At the DFT-PBE level, monoclinic AuSbO4 [C2/c] (remark: doubtful) shows a formation energy of -0.76 eV per atom.
According to DFT (r2SCAN), Ag substituting for Ni in NiFeSb [R3m] (1 in 8) has a unit cell dimension a of 4.112 Å, a c-axis length of 10.44 Å, an average distance from the impurity site to the 8 nearest atoms of 2.684 Å and a ΔV_atom/V_atom of 3.110 %.
At the WC level, the (100) surface of HfSiO4 [P-421m] (9.0 Å film) shows a CBM depth below vacuum of 2.65 eV.
At the SevenNet-0 (machine-learned potential) level, rhombohedral Na2TaNbO6 [R3] shows a formation energy of -2.57 eV per atom.
According to DFT (r2SCAN), a (001) film of HfC (about 12 Å thick, with V for the outermost Hf) has a work function of 4.48 eV.
At the DFT (LDA) level, monoclinic GaAlSb2 (010) [Cm] (8.8 Å thick film) shows an ionization potential (IP) of 4.79 eV.
According to DFT (LDA), a (110) thin film of MgZnO2 (~8 Å slab cut parallel to {100} of the cubic parent structure, with Ge occupying the outermost Zn sites) has an ionization potential (IP) of 4.26 eV.
At the DFT-PBEsol level, cubic MoAl12 (001) [Im-3] (7.5 Å thick film) shows an E_surf of 1.29 J/m^2.